First-principles data

free-standing α-PbO2-type (Pbcn) TiO2(100) slab with 6 cation layers, indexed on a 4.5 × 5.5 × 4.9 Å cell, bare by r2SCAN+rVV10 (remark: not checked against measurements) => mid-film cation–anion polar displacement (in-plane magnitude) 0.023 angstrom, mid-film cation–anion polar displacement (out-of-plane magnitude) 0.000 angstrom
ZrSiO4 (I41/amd), vacancy of Si, charge -1, spin 1/2, about C1 symmetry, nucleus: Zr with 8 O at 2.10 to 2.28 Å, 3.1 Å from the atom with the most spin by DD-PBE0 on HSE06 geometries (remark: the state is in doubt; the isotropic part is numerically unsure by about 3 MHz; the isotropic part lacks core polarization) => isotropic ⁹¹Zr HFCC 3.39 MHz
a-InGaZnO4 at a low density of 5.53 g/cm³, In atom (with a share of the trapped electrons; neighbours O at 2.13, 2.18, 2.24 and 2.26 Å; nearest metal In at 2.81 Å; 3.74 Å from the defect) at interstitial H (charge -1; as a hydroxyl; nearest metals Zn at 2.3 Å, In at 2.5 Å, In at 2.6 Å, In at 3.0 Å and Ga at 3.5 Å) by LAK ΔSCF on r2SCAN geometries (remark: not checked against measurements; a learned potential made the glass; metals trap two of the electrons, and in HSE06 such forms are almost never as stable as charge +1; includes a lasting rearrangement of the glass; without the cell's charged background, about 0.2 eV higher per unit of positive charge) => ΔBE(In 3d) relative to the In mean in the defect-free film -0.41 eV
interstitial H near the Si(001)/Si4O5N2 interface, 5.5 Å into the Si from interface 1, bonded to 2 Si at charge +1, bonded to 1 Si at charge -1 by HSE06 (remark: one site in one model; shallow levels aren't counted; its depth differs with its charge) => ground-state charge state in the p-type limit (EF at the Si VBM) 1 e, defect charge state with the Fermi level at the Si conduction band edge -1 e
Ir(111), with a quarter layer of O in fcc hollows (2×2), F atom (bonded to Ir of the surface; F-surface Ir 1.94 Å) of reacted NF3 (split into NO (with O from the slab, with no bond to the surface) and 3 × F (on Ir)), coverage 0.98 per nm² by RPBE ΔSCF on r2SCAN+rVV10 geometries (remark: its lab check passed, but had no case like this; other products may be lower) => binding energy Eb of the fluorine 1s level with respect to the Fermi energy after calibration to one experimental line 681.94 eV
clean (111) surface of platinum with adsorbed chlorotrimethylsilane, coverage 0.94 per nm², intact by vdW-DF2 (remark: the same calculation in r2SCAN+rVV10 missed its lab check; at best metastable, as a reacted form is lower in r2SCAN+rVV10) => E_slab+ads − E_slab − E_ads,free -0.51 eV
amorphous indium gallium zinc oxide with an atomic ratio of In:Ga:Zn = 2:3:1, O atom (bonded to 2 In, 1 Ga and 1 Zn; 3.69 Å from the defect) at an O vacancy holding one H (charge +1; as H on metal; the missing O was bonded to 2 In and 1 Ga; nearest metals Ga at 1.7 Å, In at 2.1 Å, In at 3.3 Å, In at 3.5 Å and Ga at 3.6 Å) by r²SCAN (remark: such values missed their lab check; a learned potential made the glass) => ¹⁷O quadrupolar coupling constant C_Q -2.66 MHz, quadrupolar asymmetry 0.80
monoclinic (P21/c) Hf0.5Zr0.5O2 with Ba on 9.38% of the cation sites and compensating vacancies on 4.69% of the O sites, stress-free, one quasi-random Zr15Hf14Ba3O61 cell by HSE06 on r2SCAN+rVV10 geometries (remark: not checked against measurements; a more distorted form of the stress-free polar phase is lower) => energy relative to the polar orthorhombic Pca2_1 phase -44.2 meV per formula unit
amorphous In-Zn oxide (In:Zn = 1:5), Zn atom (bonded to 3 O; 2.44 Å from the defect) at interstitial H (charge -1; as a hydroxyl; nearest metals Zn at 2.3 Å, Zn at 2.4 Å, Zn at 2.4 Å, Zn at 2.5 Å and In at 2.8 Å) by r²SCAN (remark: such values missed their lab check; a learned potential made the glass; it may ionize in a larger cell; metals trap two of the electrons, and in HSE06 such forms are almost never as stable as charge +1) => zinc-67 quadrupolar coupling C_Q 46.7 MHz, quadrupolar asymmetry 0.24
outward H diffusion at Rh(100), 1.7 H atoms/nm², from its most stable site 2.15 to 4.3 Å deep to that up to 2.15 Å deep, no tunneling by rev-vdW-DF2 + harmonic transition-state theory => decadic logarithm of the 200 °C rate coefficient in s⁻¹ 7.0, decadic logarithm of the 300 °C rate coefficient in s⁻¹ 8.0, decadic logarithm of the 400 °C rate coefficient in s⁻¹ 8.7
Co(acac)2 adsorbed on Si-terminated CoSi2(111), acac: acetylacetonate by detailed balance with unit sticking on optB88-vdW//rev-vdW-DF2 (remark: the same calculation in rev-vdW-DF2 missed its lab check on binding energies) => log10 k_des (s⁻¹) at 200 °C 0.0, log10 k_des (s⁻¹) at 300 °C 3.7, log10 k_des (s⁻¹) at 400 °C 6.2
amorphous In-Ga oxide (In:Ga = 1:1), Ga atom (bonded to 4 O; 3.24 Å from the defect) at interstitial H (charge -1; as H on metal; nearest metals In at 1.7 Å, In at 2.0 Å, Ga at 3.2 Å, Ga at 3.5 Å and In at 3.5 Å) by LAK on r2SCAN geometries (remark: such values missed their lab check; a learned potential made the glass; usually not the lowest form at this charge; includes a lasting rearrangement of the glass) => gallium-71 quadrupolar coupling C_Q -9.4 MHz
wz-Al0.75Sc0.25N with a cation-site Ga concentration of 8.33%, stress-free, one quasi-random Al32Sc12Ga4N48 cell by r2SCAN+rVV10 (remark: this method missed its lab check) => high-frequency dielectric constant perpendicular to the c axis 4.88, high-frequency relative permittivity ε∞ along c 5.09
amorphous porous organosilicate (SiCOH) with a 2:3 molar ratio of methyl groups to silicon (Si27C18O45H54 structural model), one H2 molecule, at one cell's bottleneck, centred 2.85 Å from the nearest atom of the undisturbed glass, closest contact H to H 2.73 Å by r2SCAN+rVV10 (remark: the glass is a bond-switching model; the gas only turns or shifts at the saddle; a lower path may be missing; the top is approximate, as no saddle converged) => hop length 0.2 angstrom, greatest start-to-end displacement of an atom of the glass matrix in the activated hop 0.1 angstrom, ETS − E(shallower site) for that single hop at coarser settings 0.04 eV, activation energy for that single hop out of the deeper well (coarser computational settings) 0.05 eV
θ-Al2O3 (C2/m), vacancy of Al, charge -1, spin 1, on the Al site with 4 O at a mean 1.77 Å, about C2h symmetry, nucleus: O with 4 Al at 1.80 to 2.05 Å, 2.62 Å from the atom with the most spin, mean of 4 alike by PBEsol on HSE06 geometries => ¹⁷O isotropic hyperfine coupling constant -2.50 MHz, ¹⁷O anisotropic HFCC A_aniso (A∥ = A_iso + 2A_aniso) -3.61 MHz, e²qQ/h for ¹⁷O -0.89 MHz, integrated spin magnetization in the atom's Voronoi volume 0.042 electrons
rock-salt TaC (Fm-3m), F on C's site by PBEsol (remark: not checked against measurements) => elastic dipole P, with Pij = P δij (positive for expansion of the host) 10.5 eV
gaseous SiMe2Et, name: ethyldimethylsilicon by ωB97M-V//ωB97X-D3(BJ) => E(cation, optimized) − E(cation, neutral geometry) -1.04 eV, anion energy change on optimisation from the neutral molecule's geometry -0.56 eV
TaF4 adsorbed on the Si-terminated TaSi2(10-12) surface by detailed balance with unit sticking on rev-vdW-DF2 (remark: this method missed its lab check on binding energies) => log10 k_des (s⁻¹) at 200 °C -6.7, log10 k_des (s⁻¹) at 300 °C -2.6, log10 k_des (s⁻¹) at 400 °C 0.3
gaseous WCp(CO)2⁻, triplet, anion of: dicarbonyl(cyclopentadienyl)tungsten by ωB97X-D3(BJ) (remark: a ground state's spin is unsure) => minimum Hirshfeld spin population on a single CO ligand 0.21, max. Hirshfeld spin population per carbonyl ligand 0.41
I⁺ fragment ion production via e⁻ + SeI2 → SeI + I⁺ + 2e⁻ in the gas phase by ωB97M-V//ωB97X-D3(BJ) (remark: not checked against measurements) => Eth (thermochemical, 0 K) 11.72 eV
isolated Ge⁰–Se⁰ atom pair, lowest electronic state found, classical scattering by the repulsive part of the potential, by centre-of-mass energy by scalar-relativistic CCSD(T) (remark: not checked against measurements) => cross section for momentum transfer at an energy of 100 eV 3.89 Å², cross section for momentum transfer at an energy of 300 eV 2.43 Å²
gaseous GeH2I, name: iodogermyl radical by ωB97M-V without VV10//ωB97X-D3(BJ) (remark: not checked against measurements) => orientationally averaged static electronic polarizability 10.6 Å³
Ti-doped polar orthorhombic Hf0.5Zr0.5O2 (Pca2₁) with Ti on 6.25% of cation sites, (001) film at -1% biaxial strain, one quasi-random Hf15Zr15Ti2O64 cell, single domain, axis 1 the long one and 3 along the polarization as counted from fluorite by r²SCAN (remark: not checked against measurements) => C11 378 GPa, C22 398 GPa, C33 400 GPa, C23 131 GPa, C13 104 GPa, C12 149 GPa
gaseous Ni(NMe2)⁺, triplet, cation of: (dimethylamido)nickel by ωB97X-D3(BJ) => net Hirshfeld charge on the Ni atom 0.63 e, net Hirshfeld charge on the dimethylamide ligand 0.37 e, Hirshfeld spin population ρ_spin(Ni) 1.11, Hirshfeld spin population on the dimethylamido ligand 0.89
Si(OH)3–OSiH3 + H2O (aqueous Si–O cleavage, SiO2 cluster model), 4 further explicit waters, in pure water, associative path by LC-ωPBE-D3(BJ)/SMD//B3LYP-D4 (remark: this method missed its lab check; in ωB97M-V/SMD it lies below a neighboring minimum, so is no barrier from that side) => ΔG‡(TS2, H transfer) measured from the separated reactants at 25 °C 78.6 kJ/mol, G_rel of the 3rd TS (Si-O bond-breaking step, T = 25 °C, zero at isolated reactants) 75.3 kJ/mol
amorphous indium gallium zinc oxide with an atomic ratio of In:Ga:Zn = 4:2:3, Zn atom (bonded to 4 O; 2.90 Å from the defect) at interstitial H (charge -1; as a hydroxyl; nearest metals Zn at 2.5 Å, In at 2.5 Å, In at 2.5 Å, In at 2.7 Å and Zn at 2.9 Å) by r²SCAN (remark: such values missed their lab check; a learned potential made the glass; it may ionize in a larger cell; metals trap two of the electrons, and in HSE06 such forms are almost never as stable as charge +1; the sign means little, as η is near 1) => zinc-67 quadrupolar coupling C_Q -11.9 MHz, quadrupolar asymmetry 0.90
Al(acac)I adsorbed on Al/Rh-terminated RhAl(110), acac: acetylacetonate by RPBE//rev-vdW-DF2 (remark: the same calculation in rev-vdW-DF2 missed its lab check; a pose with a barely broken bond is lower; some starts fell apart, so it may be short-lived) => formation energy referenced to solid Al and gas-phase CH4, H2O, HI and H2 2.56 eV
hydroxylated wurtzite ZnO(0001), with 5.6 bridging OH per nm², etch step *Zn + *OH + HBr(g) → *Zn-Br + H2O(g) (HBr turning OH into H2O), 1.08 nm² cell by r2SCAN+rVV10 (remark: the polar slab has an unscreened field) => E_HOMO − E_vac of the slab before reaction -4.23 eV, slab conduction band minimum (CBM) including surface states, relative to vacuum, before reaction -2.70 eV, slab HOMO energy vs. vacuum after reaction, with any gas-phase product removed -5.23 eV, E_LUMO − E_vac of the slab (after the step, any gaseous product desorbed) -3.63 eV
substitutional Cl (Si site) at the (110) twin boundary of NiSi in the MnP structure, 1.47 solute atoms per nm² by r2SCAN + Landauer transport (remark: this method missed its lab check on pure metals' clean boundaries) => additional specific resistance due to the solute 0.46 fΩ m², resistance-area product 1.62 fΩ m², mean electron reflectivity 49.6 %, Landauer conductance per unit area 0.3051 ×10¹⁵ S/m²
an isolated pair of neutral Al and Mo atoms, lowest electronic state found, relative to the separate atoms by scalar-relativistic MP2 (remark: not checked against measurements; less sure, as one determinant describes the pair poorly) => interatomic potential energy U(r) at r = 0.9 Å 156.8 eV
(2×2)-O_hcp/Ru(0001) at θ_O = 0.25, Cl atom (bonded to Al; one of 2 alike) of intact adsorbed AlCl3, coverage 0.99 per nm² by PBEsol ΔSCF on r2SCAN+rVV10 geometries (remark: its lab check passed, but had no case like this) => binding energy Eb of the chlorine 2p3/2 level with respect to the Fermi energy after calibration to one experimental line 198.66 eV
the reaction WO2Cl2* + BH2* → WO2Cl* + BH2Cl* on W(110) by harmonic transition-state theory on optB88-vdW//rev-vdW-DF2 (remark: the same calculation in rev-vdW-DF2 missed its lab check on barriers; a pose with a barely broken bond is lower; an earlier saddle may be higher) => log10(kf/s⁻¹) at 200 °C, per site at unit coverages 5.9, log10(kf/s⁻¹) at 300 °C, per site at unit coverages 7.0, log10(kf/s⁻¹) at 400 °C, per site at unit coverages 7.7